Task: estimate the LAK result for an O vacancy in a stack of orthorhombic Hf0.5Zr0.5O2 between W(001) electrodes with 6.0 more O per nm² (2.1 Å from the electrode's outer plane at interface 1, at a site bonded to 1 W + 2 Zr, 7.5×10¹³ per cm²) (remark: one site in one model).
Answer: number of electrons transferred from the defect to the electrode (Bader) 0.92

Task: estimate the DFT-r2SCAN result for O_i in a supercell of amorphous ZrO2 between TiN(001) electrode slabs (interface 2, 2.0 Å from the electrode's surface plane, 8.6×10¹³ /cm²) (remark: one site in one model; the defect moves or rebonds away from this site).
Answer: number of electrons transferred from the defect to the electrode (Bader) -0.21, nearest-neighbor distance of the O atom, to Ti 2.04 angstrom and Bader partial charge of O -1.33 e